First-principles data

compound; symmetry; system; theory; remark; result
orthorhombic nickel monosilicide; Pnma; (100)-oriented surface, 10.2 Å film; RPBE; -; surface energy per unit area 2.02 J/m²
ordered Ga0.375Al0.625Sb; Cm; -; PBEsol; doubtful: it includes the strain energy of another functional's geometry; formation energy from the elements -0.13 eV per atom
niobium (Nb); -; (001) surface slab, about 10 Å thick, with Ta for the outermost Nb; PW91; -; WF 3.25 eV
indium monotelluride (InTe); R3m; freestanding sheet, 1 layer; HSE06@PBE; -; ionization potential 5.80 eV